First-principles data

[LDA] La₆CN₂ (P1̄, no. 2), (001) slab, 8.3 Å thick film: electron work function = 2.82 eV
[r2SCAN+SOC] Nb₂Cu intermetallic (P4/nmm, no. 129), (100) slab, 8.1 Å thick film: electron work function = 3.58 eV
[PBEsol] scandium palladium arsenide (ScPd₄As₂) (P4₂/mnm, no. 136), (001) slab, 6.0 Å thick film: electron work function = 4.47 eV
[N12] Ti3CuZn2 (P4/mmm), (110) surface, 3.9 Å film: electron work function = 3.49 eV
[r2SCAN+D3(BJ)-ATM] V₃AsN (Cmcm, no. 63), (110) slab, 8.8 Å thick film: electron work function = 3.93 eV
[HSE06] Cu3In (P63/mmc), (0001) surface, 6.4 Å film: electron work function = 4.56 eV
[r2SCAN] NbPd₂ intermetallic (I4/mmm, no. 139), (100) slab, 8.4 Å thick film: electron work function = 4.36 eV
[r2SCAN+rVV10] YNiSiN (P4/nmm), (100) surface, 3.6 Å film: electron work function = 3.57 eV
[MVS] nickel antimonide (Ni₈Sb) (I4/mmm, no. 139), (001) slab, 5.4 Å thick film: electron work function = 4.77 eV
[PBEsol] LaScIn (P4/nmm), (001) surface, 7.8 Å film: electron work function = 2.70 eV
[HSE06] BiSb3Se4Te2, Br substituting for Te (next to 1 Bi and 5 Sb) in a sheet, 1 in 4: electron work function = 4.68 eV
[SG4] Sc₂PTe₂, 2D sheet: electron work function = 5.36 eV
[r2SCAN+rVV10] Ti₃WCo₂ intermetallic (P4/mmm, no. 123), (101) slab, 11.5 Å thick film: electron work function = 4.18 eV
[HSE06] YNi4ZnSn2 (R-3m), (11-20) surface, 8.4 Å film: electron work function = 4.31 eV
[vdW-DF] iridium platinum boride (IrPt₂B₂) (C2/m, no. 12), (100) slab, 12.1 Å thick film: electron work function = 4.89 eV
[r2SCAN] TaNb2CrN2 (P4/nmm), (100) surface, 7.6 Å film (remark: doubtful): electron work function = 3.73 eV